At the LDA+SOC level, Au1 Ge1 Zn2 in P6_3/mmc shows a density of states within about 0.2 eV of the Fermi level of 0.378 states/eV per atom.